Computed values

WC+SOC gives Al5Hf in Cmmm, orthorhombic a N(E) within ~0.2 eV of E_F of 0.530 states/eV per atom. r²SCAN predicts that MAX-phase InZr2N ((0001)-plane biaxial strain: -0.75%) has a N(E) within ~0.2 eV of E_F of 0.394 states/eV per atom, a strain energy of 1.562 meV atom⁻¹ and a mean in-plane stress σ_∥ (positive = tensile) of -1.936 GPa. r2SCAN+rVV10 predicts that ZrN in P-62m has a N(E) within ~0.2 eV of E_F of 0.653 states/eV per atom. PBEsol gives Cu2SiSeS3 in P1, triclinic a N(E) within ~0.2 eV of E_F of 0.766 states/eV per atom. r2SCAN+D3(BJ)-ATM gives Sr2O5I in C2, monoclinic a N(E) within ~0.2 eV of E_F of 0.436 states/eV per atom. OFR2 predicts that Al3GaPSb3 in R3m, rhombohedral has a N(E) within ~0.2 eV of E_F of 0.036 states/eV per atom. HSE06 gives Ag4PdCu in C2/m, monoclinic a N(E) within ~0.2 eV of E_F of 0.262 states/eV per atom. r²SCAN predicts that ZrHf3N2S2 in P3m1, trigonal has a N(E) within ~0.2 eV of E_F of 0.385 states/eV per atom. PBEsol predicts that TaMo8 in I4/mmm (at 1.5 GPa) has a N(E) within ~0.2 eV of E_F of 0.518 states/eV per atom. PBEsol gives NiAu4Ag in P4/mmm (+4.5% shear strain between [100] and [001]) a N(E) within ~0.2 eV of E_F of 0.467 states/eV per atom, a strain energy of 5.527 meV atom⁻¹ and a tangential stress of 2.521 GPa. PBEsol predicts that SnCuAg2 in P4/mmm, tetragonal has a N(E) within ~0.2 eV of E_F of 0.294 states/eV per atom, a mean magnitude of the group velocity on the Fermi surface of 11.17 10⁵ m/s, a Hill-averaged shear modulus G_H of 29.13 GPa, an E_Hill of 80.24 GPa, a stiffness matrix element C11 of 136.5 GPa and a stiffness matrix element C12 of 105.2 GPa. r²SCAN gives BaCaN4 in C2 a N(E) within ~0.2 eV of E_F of 0.463 states/eV per atom. r²SCAN predicts that InGa3N3Sb in P3m1 has a N(E) within ~0.2 eV of E_F of 0.135 states/eV per atom. r2SCAN+SOC predicts that InHf in P4/nmm, tetragonal has a N(E) within ~0.2 eV of E_F of 0.646 states/eV per atom and a mean magnitude of the group velocity on the Fermi surface of 4.218 10⁵ m/s. HSE06 predicts that InPdSb in Fmmm, orthorhombic has a N(E) within ~0.2 eV of E_F of 0.318 states/eV per atom. PBEsol gives CuAl2-type NiTa2 ((001)-plane biaxial strain: +3%) a N(E) within ~0.2 eV of E_F of 0.960 states/eV per atom, a strain energy of 35.17 meV atom⁻¹ and a mean in-plane stress σ_∥ (positive = tensile) of 11.76 GPa. vdW-DF-cx predicts that AlAuLa in P-62m, hexagonal (using the LaNiAl cell parameters) (remark: doubtful) has a N(E) within ~0.2 eV of E_F of 0.379 states/eV per atom. rVV10 predicts that Si2Te in Cmcm, orthorhombic has a N(E) within ~0.2 eV of E_F of 0.180 states/eV per atom. PBEsol gives Ni6SiGa in P4/mmm, tetragonal a N(E) within ~0.2 eV of E_F of 0.926 states/eV per atom, a spin polarisation near the Fermi level of -25.00 % and a maximum local spin moment of 0.151 μ_B. HSE06 predicts that Pt4Nb in I4/m, tetragonal has a N(E) within ~0.2 eV of E_F of 0.706 states/eV per atom. PBEsol gives SnCd2SiAs4 in I-42m, tetragonal (+1.2% [100] uniaxial strain) a N(E) within ~0.2 eV of E_F of 0.106 states/eV per atom, a strain energy of 0.501 meV atom⁻¹ and a uniaxial stress (tension positive) of 0.526 GPa. LDA predicts that Al2Ag2La in I4/mmm, tetragonal has a N(E) within ~0.2 eV of E_F of 0.631 states/eV per atom. LDA+U gives PtPd2MnO6 in Cmmm, orthorhombic a N(E) within ~0.2 eV of E_F of 0.378 states/eV per atom, a spin polarisation near the Fermi level of -6.50 % and a maximum local spin moment of 4.460 μ_B. PBEsol gives Al2Zn4Ag in C2/m, monoclinic (using the MgZn4Al2 cell parameters) (remark: doubtful) a N(E) within ~0.2 eV of E_F of 0.344 states/eV per atom. r²SCAN gives HgCu2GeTe2SSe in Cm, monoclinic (+2.4% [001] uniaxial strain) a N(E) within ~0.2 eV of E_F of 0.071 states/eV per atom, a strain energy of 2.961 meV atom⁻¹ and a uniaxial stress (tension positive) of 1.599 GPa. HISS+SOC predicts that InPdRuCa in F-43m, cubic has a N(E) within ~0.2 eV of E_F of 0.411 states/eV per atom and a mean magnitude of the group velocity on the Fermi surface of 6.781 10⁵ m/s. mBEEF gives SnIn2Au in I-4m2, tetragonal a N(E) within ~0.2 eV of E_F of 0.395 states/eV per atom and a mean magnitude of the group velocity on the Fermi surface of 12.68 10⁵ m/s. PBEsol predicts that Pt6InAl in P4/mmm has a N(E) within ~0.2 eV of E_F of 0.714 states/eV per atom, a Hill-averaged shear modulus G_H of 82.66 GPa, an E_Hill of 222.3 GPa, a stiffness matrix element C11 of 314.3 GPa, a stiffness matrix element C12 of 208.6 GPa and a stiffness matrix element C13 of 195.8 GPa. vdW-DF-cx predicts that ZrTiB2 in Amm2, orthorhombic has a N(E) within ~0.2 eV of E_F of 0.703 states/eV per atom and a mean magnitude of the group velocity on the Fermi surface of 3.138 10⁵ m/s. PBEsol gives InHfSc2C in P4/mmm, tetragonal (+1.5% [110] uniaxial strain) a N(E) within ~0.2 eV of E_F of 0.411 states/eV per atom, a strain energy of 2.591 meV atom⁻¹ and a uniaxial stress (tension positive) of 3.025 GPa. HSE06 gives Al4Pd2CaBa in Amm2, orthorhombic a N(E) within ~0.2 eV of E_F of 0.324 states/eV per atom, a Hill-averaged shear modulus G_H of 32.94 GPa, an E_Hill of 81.43 GPa, a Hill-averaged Poisson ratio of 0.236, a longitudinal sound speed in the polycrystalline material of 4.557 km/s and an aggregate shear-wave velocity V_S of 2.678 km/s. HSE06 gives ErMnFe4 in F-43m a N(E) within ~0.2 eV of E_F of 0.641 states/eV per atom, a spin polarisation near the Fermi level of -70.67 % and a maximum local spin moment of 3.933 μ_B.